First-principles data

- a parallel bilayer of MgCl2 on SnS2 in AbC CaB stacking, sites lettered from the bottom, anions in capitals, strained to a common lattice: rev-vdW-DF2 (remark: not checked against measurements) E − E(AbC AbC) 53.50 meV per unit cell, perpendicular distance between facing atomic planes of neighbouring layers 3.663 Å, potential step (top vacuum minus bottom vacuum) 53.0 mV
- parallel-stacked CdCl2 (top)/ZrSe2 (bottom) bilayer in the AbC BcA configuration, stacking listed bottom to top, anions in uppercase, layers strained to a common in-plane lattice constant: optB86b-vdW (remark: not checked against measurements; sensitive to the choice of valence shells) E − E(AbC AbC) 11.42 meV per unit cell, perpendicular distance between facing atomic planes of neighbouring layers 3.104 Å
- PtSSe (Se-Pt-S from the bottom) on HfS2 bilayer in AbC BcA stacking, stacking listed bottom to top, anions in uppercase, layers strained to a common in-plane lattice constant: optB86b-vdW (remark: not checked against measurements; sensitive to the choice of valence shells) E − E(AbC AbC) 17.02 meV per unit cell, perpendicular distance between facing atomic planes of neighbouring layers 3.101 Å
- a parallel bilayer of CdI2-type ZnCl2 on HfS2 midway between AbC AbC and AbC BcA stacking, sites lettered from the bottom, anions in capitals, strained to a common lattice: optB86b-vdW (remark: not checked against measurements) E − E(AbC AbC) 16.00 meV per unit cell, perpendicular distance between facing atomic planes of neighbouring layers 3.147 Å, potential step (top vacuum minus bottom vacuum) 72.8 mV
- bilayer of BiTeI (I-Bi-Te from the bottom) on BiTeI (Te-Bi-I from the bottom) in AbC CaB stacking, sites labeled bottom to top, uppercase for anions and lowercase for cations: HSE06-D3(BJ) on r²SCAN+rVV10 geometries (remark: not checked against measurements; sensitive to the layer spacing, which this method didn't relax) E − E(AbC AbC) 121.21 meV per unit cell
- bilayer of PtSSe (Se-Pt-S from the bottom) on PtSSe (S-Pt-Se from the bottom) in AbC CaB stacking, sites labeled bottom to top, uppercase for anions and lowercase for cations: HSE06-D3(BJ) on r²SCAN+rVV10 geometries (remark: not checked against measurements; sensitive to the layer spacing, which this method didn't relax) E − E(AbC AbC) 165.58 meV per unit cell